Calculated properties

| Compound | System | Theory | Remark | Zn 2p3/2 core ionization energy (relative to the vacuum level of the surface with no adsorbate, calibrated using one experimental peak) [eV] |
|---|---|---|---|---|
| hydroxylated (0001) slab of wurtzite ZnO (bridging OH: 5.6 nm⁻²) | surface Zn atom (bonded to 3 O, and to O of the adsorbate; 1.3 Å below the adsorbate-free surface's top heavy atom) beside the adsorbed product of the step O-H* + Sn(OMe)4 → O-Sn(OMe)3* + MeOH, adsorbate coverage of 0.92 per nm² | PBEsol ΔSCF on r2SCAN+rVV10 geometries | its lab check passed, but had no case like this; the slab has an unscreened polarization field; the slab's own field lowers the top's lines by roughly 0.2 eV against the substrate's; its calibration, in a metal, may not carry over; the product may have lower forms | 1024.30 |